Simulation summary

Task: estimate the ωB97M-V/C-PCM//B3LYP-D4 result for the rupture of the Si–N linkage of SiH(OH)₂–NHSiH₃ (a molecular model of silicon nitride) on reaction with the F⁻ ion in water (extra explicit waters: 3, etchant: 1 M, mechanism: associative) (remark: this method missed its lab check; in ωB97M-V/SMD it lies below a neighboring minimum, so is no barrier from that side).
Answer: Gibbs energy of the third activated complex (breaking of the Si-N bond and transfer of H) minus that of the separated reactants at 25 °C 42.0 kJ mol⁻¹

Q: What does PBE0-D3(BJ)/SMD//B3LYP-D4 give for the cleavage of the Y–O bond by aqueous F⁻ in the Y(OH)F(H₂O)-OY(OH)₂(H₂O) cluster model of Y₂O₃ (3 additional explicit H₂O, etchant at 1 mol L⁻¹, path starting with binding of the new group at the metal center) (remark: this method missed its lab check; includes the metal's uptake of water; the metal may hold too few waters; forms with a further bridge, which can be much lower, were left out)?
A: The Gibbs energy change ΔG for forming the prereaction complex from the separated reactants at 25 °C is -26.2 kJ mol⁻¹, the ΔG‡(TS1) vs. separated reactants (Y–F formation, 25 °C) is -12.0 kJ mol⁻¹, the ΔG(INT) relative to isolated reactants (bond unbroken, new metal-bound group other than H₂O, T = 25 °C) is -63.3 kJ mol⁻¹, the ΔG‡(TS2) with respect to the separated reactants for Y–O bond scission at 25 °C is -28.5 kJ mol⁻¹ and the free energy of the product complex with respect to the isolated reactants at 25 °C is -34.1 kJ mol⁻¹.

Q: What does rev-vdW-DF2 give for Si* on Co(0001)?
A: The closest Si(ads)–Co(surf) contact is 2.24 Å.

Task: estimate the r2SCAN+rVV10 on r2SCAN geometries result for an added Co atom in a-Si₃N₄ (charge +1, Fermi level at the gap centre, ⟨lowest-energy site⟩ averaged over the simulation cells) (remark: not checked against measurements; a learned potential made the glass; the guest binds to a flaw of the glass in some cells).
Answer: solution energy referenced to bulk Co 1.39 eV and E_sol vs. isolated Co atom -3.50 eV

Q: What does r²SCAN give for one impact of a neutral 25 eV H atom on clean Cu(111) surface (incident along the normal, on a line that passes 0.71 Å from Cu at the top and 1.90 Å from Cu at the top, slab at 0 K, at the moment of the greatest force on the projectile) (remark: not checked against measurements; one trajectory, not a mean; leaves out the loss to the electrons, which may be larger)?
A: The potential energy V (zero for the slab at rest with the projectile far away) is 10.06 eV.

Task: estimate the PBEsol result for the band of the bend of SiH bonded to three Si (6 modes per cell) at the reacting site after the step SiH2Cl2(g) → SiHCl2* + H* (at two neighbouring top atoms (bare Si and bare Si)) on Si(111) covered with hydrogen except at the reacting site (cell area 1.2 nm²) (remark: not checked against measurements; the product may have lower forms).
Answer: IR intensity per cell from the dynamic dipole normal to the surface 0.1 km/mol

Q: What does r2SCAN with HSE06 band edges + a polaron self-interaction correction give for Mg_{Ge} in quartz-type GeO₂ (remark: such peaks were too low in GaN)?
A: The emission peak energy for radiative electron capture in charge state -1 is 0.94 eV.

Q: What does harmonic transition-state theory on RPBE//rev-vdW-DF2 give for the reaction AlH(CH3)2Cl* + Cu* → AlH(CH3)Cl* + Cu(CH3)* on Al-terminated θ-CuAl2(001) (remark: an adsorbate has partly split; the surface itself rearranges; further bonds break past the saddle)?
A: The lg(k_f/s⁻¹) at 200 °C, site-normalised, unit coverages is 2.2, the lg(k_f/s⁻¹) at 300 °C, site-normalised, unit coverages is 3.8 and the lg(k_f/s⁻¹) at 400 °C, site-normalised, unit coverages is 5.0.

Q: What does rev-vdW-DF2 give for the reaction IrF6* + AlH3* → IrF5* + AlH3F* on Al/Ir-terminated IrAl(110) (remark: this method puts whole depositions too far uphill; the surface itself rearranges; a bond is so stretched that an adsorbate may be little more than its pieces)?
A: The reaction energy relative to isolated adsorbed species, without coadsorbate interactions is -3.27 eV.

Q: What does ωB97M-V/SMD//B3LYP-D4 give for the aqueous oxidation of the Si-Si bond of Si(OH)-Si under the dimer of a nine-atom cage cut from Si(100) and capped with H (a cluster model of silicon) by HO2⁻ (3 more waters included explicitly, 1 mol dm⁻³ etchant, oxidation proceeds stepwise) (remark: this method missed its lab check)?
A: The gas-phase electronic contribution to the activation free energy at 25 °C is -13.0 kJ mol⁻¹, the implicit solvation contribution to the free energy barrier at 25 °C is 37.6 kJ mol⁻¹, the zero-point component ΔE_ZPE of the Gibbs activation energy at 25 °C is -0.5 kJ mol⁻¹, the thermal enthalpy term ΔH‡_therm of the Gibbs energy of activation at 25 °C is -3.6 kJ mol⁻¹ and the activation entropy term −TΔS‡ at 25 °C is 10.4 kJ mol⁻¹.

Q: What does r2SCAN+rVV10 give for the etch step (*O)SiF3 + H2O(g) → *OH + SiF3(OH)(g) (H2O breaking the last Si-O back bond; once the site has reacted with 2 HF) on α-cristobalite SiO2(101) with 4.9 F per nm² (1.63 nm² cell) (remark: not checked against measurements)?
A: The E_ads = E(surface + reactant) − E(surface) − E(reactant) is -0.61 eV, the energy of reaction for infinitely separated reactants and products is 0.24 eV, the energy of reaction for the most favourable site examined, with reactants and products at infinite separation is 0.17 eV, the adsorbed product complex energy with respect to the isolated reactants is -0.40 eV and the E_des of the gaseous product is 0.64 eV.

Task: estimate the r²SCAN result for an O atom (neighbours Ga at 1.83 Å (which has 5 O), In at 2.10 Å (6 O), In at 2.15 Å (5 O)) in a-InGaZnO₄ (cooling rate 3 K/ps) (quenched sample no. 7, free of defects) (remark: not checked against measurements; a learned potential made the glass).
Answer: initial-state oxygen 1s core-electron binding energy minus its mean value in the film without defects -0.61 eV

Task: estimate the r2SCAN+rVV10 result for Ru(EtCp)2 adsorbed on hydroxylated monoclinic ZrO2(-111), with 4.5 bridging OH per nm² (coverage 0.75 per nm², intact).
Answer: shortest bond length between an C atom of the adsorbate and an Zr atom of the surface 2.89 Å, largest change in Ru-C bond length on adsorption 0.016 Å and largest C-C bond length change upon adsorption 0.012 Å

Q: What does transition-state theory on rev-vdW-DF2//r2SCAN+rVV10 give for MoCl5 adsorbed on a full inhibitor layer of aniline (bound by aniline → aniline*; 1.8 per nm²) on clean Pt(111) surface (10 Pa gas pressure, 1.67 nm² cell) (remark: not checked against measurements; with estimated vibrations)?
A: The log10 θ_eq of the intact molecule at 400 °C, neglecting reactions is -0.2.

Task: estimate the LDA result for polar orthorhombic ZrO₂ (space group Pca2_1) with 6.25% of the cations replaced by Sc and 6.25% by Ta (at zero stress, single quasirandom Zr₂₈Sc₂Ta₂O₆₄ supercell without domain walls, tensor axes: 1 long axis, 3 along P (P = 0 in fluorite)) (remark: not checked against measurements).
Answer: C11 399 GPa, C22 392 GPa, C33 373 GPa, C23 132 GPa, C13 126 GPa and C12 163 GPa

Q: What does CCSD(T)//ωB97X-D3(BJ) give for the reaction B(GeH₃)Cl₂(g) → BCl₂(g) + GeH₃(g) (remark: not checked against measurements)?
A: The energy required to break the bond at T = 0 K is 3.48 eV.

Task: estimate the rev-vdW-DF2 with spin-orbit coupling result for monolayer PtSe2 on a polar monolayer of CuInP2Se6 (√3×√3 on 1×1 cells, rotated by 30°, the polar layer strained to fit, the polar layer's dipole towards PtSe2, which lies on its side with the Cu) (remark: not checked against measurements).
Answer: valence band maximum relative to the vacuum above (at Γ in the supercell's folded zone) -5.687 eV, fraction of the VBM state localized on layer 1 from the bottom 12 %, fraction of the VBM state localized on layer 2 from the bottom 88 %, conduction band minimum at the supercell Γ point relative to the vacuum level above -4.756 eV, fraction of the CBM state localized on layer 1 from the bottom 93 % and fraction of the CBM state localized on layer 2 from the bottom 7 %

Task: estimate the r2SCAN+rVV10 result for the reaction BuPO3H2 → O2P(OH)Bu* + H* (by O-H scission; BuPO3H2 = butylphosphonic acid) on amorphous WO₃, OH coverage 4.1 nm⁻² (native WOx model) (1.46 nm² supercell) (remark: not checked against measurements; one patch of a glass that a learned potential made; the product is barely a minimum).
Answer: energy change of reaction from isolated reactants to adsorbed products -1.24 eV

Q: What does B2GP-PLYP-D3(BJ)//ωB97X-D3(BJ) give for the gas-phase dissociation ZrCp(NMe2)2 → Zr(NMe2)2 + Cp (remark: not checked against measurements; a ground state's spin is unsure)?
A: The energy required to break the bond at T = 0 K is 4.65 eV.

Task: estimate the B2GP-PLYP-D3(BJ)//ωB97X-D3(BJ) result for the gas-phase dissociation SnMe3(NSi2H6) → SnMe3 + NSi2H6 (remark: not checked against measurements).
Answer: energy required to break the bond at T = 0 K 3.89 eV

Q: What does HSE06 on r2SCAN+rVV10 geometries give for P42/nmc Hf₀.₅Zr₀.₅O₂ containing 6.25 cation% Al, compensating O vacancies on 1.56% and further uncompensated O vacancies on 1.56% of the O sites (cell and ions relaxed to zero stress, single Hf₁₅Zr₁₅Al₂O₆₂ SQS cell) (remark: not checked against measurements)?
A: The ΔE_HOMO relative to the polar Pca2_1 phase, aligned at the anions is 0.46 eV and the CBO with respect to the polar Pca21 phase, aligned at the anions is 0.54 eV.

Q: What does RPBE ΔSCF on r2SCAN+rVV10 geometries give for a C atom (bonded to 3 H and C; one of 6 alike) of gaseous triisopropylgallium (Ga(iPr)3) (isolated molecule) (remark: its lab check passed, but lacked some of these elements)?
A: The C 1s core ionization energy (vacuum-level reference, calibrated using one measured peak) is 290.12 eV and the C 1s BE shift from C with 4 bonded H neighbors in CH₄ vapor is -0.73 eV.

Task: estimate the harmonic transition-state theory on rev-vdW-DF2 result for the surface step CCC* ⟶ C2* + C* on the silicon-terminated (112) facet of tetragonal MoSi₂ (remark: this method missed its lab check on barriers; the surface itself rearranges).
Answer: log10 of the forward rate constant in s⁻¹ at 200 °C -5.2, log10 of the forward rate constant in s⁻¹ at 300 °C -2.0, log10 of the forward rate constant in s⁻¹ at 400 °C 0.2 and log10 of the reverse rate coefficient in s⁻¹ per surface site at 300 °C, for unit coverages of the reacting species 7.5

Task: estimate the PBE0-D3(BJ) result for the gas-phase reaction Al(CH3O)Cl2 → Al(HCHO)Cl2 + H (remark: not checked against measurements).
Answer: 298 K enthalpy of reaction 384.9 kJ mol⁻¹ and reaction entropy change, ΔS_r, at 298 K and 1 bar 132 J/(mol K)

Task: estimate the binary-encounter-Bethe (BEB) theory on Hartree-Fock orbitals with an ωB97M-V threshold result for gaseous WO2 (name: tungsten dioxide) (remark: not checked against measurements; Hartree-Fock's electronic state may differ from DFT's; spin-contaminated).
Answer: total electron impact ionisation cross-section at 10 eV 0.196 Å², total electron impact ionisation cross-section at 12 eV 0.554 Å², total electron impact ionisation cross-section at 15 eV 1.16 Å², total electron impact ionisation cross-section at 20 eV 2.71 Å², total electron impact ionisation cross-section at 30 eV 4.86 Å² and total electron impact ionisation cross-section at 50 eV 6.66 Å²

Task: estimate the r2SCAN+rVV10 result for the reaction Si-O + HF → Si-F + H-O of one molecule with one Si-O bond in amorphous Si2N2O (at one 1.64 Å bond picked as typical, with the attacked Si bonded to 1 O and 3 N, and the leaving O to 2 Si at an angle of 122° to the bond, at the transition state) (remark: a learned potential made the glass; other bonds change too; the highest of 2 saddles; the attacked bond doesn't fully break; a higher saddle may lie on the way).
Answer: q_Bader(attacked Si) 3.09 e, Bader effective charge of the departing O atom -1.55 e, Bader charge q of the F from the incoming molecule -0.85 e and transferred-H Bader charge 0.66 e

Q: What does ωB97X-D3(BJ) give for gaseous SO2Cl2 (name: sulfuryl chloride)?
A: The ZPE is 0.349 eV, the lowest vibrational frequency in the harmonic approximation is 216 cm-1 and the highest ν_harm is 1487 cm-1.

Task: estimate the r2SCAN+rVV10 result for a neutral Zn atom on In's site in clean InP(110) surface (1.47 nm² surface cell).
Answer: Bader charge of the Zn atom (in the top atomic layer) 0.62 e, Bader charge of the Zn atom (in the second atomic layer) 0.67 e, Bader charge of the Zn atom (in the third atomic layer) 0.68 e, Bader charge of the Zn atom (in the fourth atomic layer) 0.69 e and Bader charge of the Zn atom (in the sixth atomic layer) 0.69 e

Task: estimate the rev-vdW-DF2//r2SCAN+rVV10 result for the reaction Zn(CH3)* + F* + Al(CH3)3(g) → Zn(CH3)2* + AlF(CH3)2(g) at the added Zn atom (originally bonded to 5 F) on ZnF2(110) with one added ZnF2 unit (1.65 nm² cell) (remark: not checked against measurements; a state may be metastable).
Answer: reaction energy of ligand uptake -0.22 eV

Q: What does RPBE-D3//r2SCAN+rVV10 give for SiH₄ on the GaN(0001) surface with three F atoms per four top-layer Ga (coverage 0.95 per nm², reacted: split into SiH3 (on F) and H (on Ga), 1 Si-H bond opened) (remark: not checked against measurements; the slab has an unscreened polarization field; other products may be lower)?
A: The adsorption energy of the reacted state relative to the gas-phase molecule (negative if exothermic) is -1.17 eV.

Task: estimate the rev-vdW-DF2 result for cyclo-CH(O)CHCHCHCH adsorbed on W(110) (remark: this method missed its lab check).
Answer: formation energy taking H₂O(g), CH₄(g) and H₂(g) as reference states 3.15 eV

Task: estimate the ωB97M(2)//PBE0-D3(BJ) result for the gas-phase reaction Sn(OEt)4 + NH3 → Sn(NH2)(OEt)3 + EtOH (remark: not checked against measurements; the saddle lies below the separated products; the barrier from the reactants' complex may be much higher).
Answer: ΔH‡ (298 K), one step, relative to separated reactants 10.3 kJ mol⁻¹